Calculated properties

La8Ga2Ge [C2/m, monoclinic] | r2SCAN | DOS(EF) 0.93 per eV per atom
YRh4Ga2 [Pnma, orthorhombic] | r2SCAN | DOS(EF) 0.48 per eV per atom
Co2AsP [Pmn21, orthorhombic] | r2SCAN | DOS(EF) 0.32 per eV per atom
Y2RuRhGa [Imm2, orthorhombic] | r2SCAN | DOS(EF) 0.53 per eV per atom
Co2GeSi [P21, monoclinic] | r2SCAN | DOS(EF) 0.19 per eV per atom
Ba8Ag2Au3 [Cmmm, orthorhombic] | r2SCAN | DOS(EF) 0.87 per eV per atom
Y4Pd12Zn [Im-3m, cubic] | r2SCAN | DOS(EF) 0.14 per eV per atom
ZrTa4S8 [P63/mmc, hexagonal] | r2SCAN | DOS(EF) 0.084 per eV per atom
LaCu3Al2 [Cmcm, orthorhombic] | r2SCAN | DOS(EF) 0.43 per eV per atom
MgPdCuGe [F-43m, cubic] | r2SCAN | DOS(EF) 0.27 per eV per atom
Zr4SbAsP2 [P-6m2, hexagonal] | r2SCAN | DOS(EF) 0.25 per eV per atom
Zr4AlSnN2 [P-6m2, hexagonal] | r2SCAN | DOS(EF) 0.38 per eV per atom